Simulation summary

With PBEsol, we obtain for monoclinic HfO<sub>2</sub>, space group P21/c, with Sc on 12.5% and Mo on 6.25% of cation sites (zero pressure, one Hf<sub>26</sub>Sc<sub>4</sub>Mo<sub>2</sub>O<sub>64</sub> SQS) (remark: not checked against measurements) a mean optical dielectric constant of 5.29. With r2SCAN+rVV10, we obtain for polar orthorhombic (Pca21) HfO2 with Sc on 6.25% of the cation sites and Mo on 3.12% of the cation sites (stress-free, one quasi-random Hf29Sc2MoO64 cell) (remark: not checked against measurements) a mean optical dielectric constant of 4.87. Calculations on monoclinic (P21/c) ZrO2 with V on 6.25% of the cation sites and N on 3.12% of the anion sites (stress-free, one quasi-random Zr30V2O62N2 cell) with LDA (remark: not checked against measurements) yield a mean optical dielectric constant of 5.53. With r2SCAN, we obtain for Pca2₁ HfO<sub>2</sub> with 6.25% La on cation sites and 3.12% H on anion sites (zero pressure, one Hf<sub>30</sub>La<sub>2</sub>O<sub>62</sub>H<sub>2</sub> SQS) (remark: not checked against measurements) a mean optical dielectric constant of 4.71.